HfO2 in P42/nmc, (100) surface, 8.9 Å film; WC (remark: doubtful: the cell's symmetry or starting geometry may have kept it from a lower structure); calculated Eg (direct): 3.356 eV [observed: bulk HfO2 (phase not stated): smallest direct gap 5.9 eV]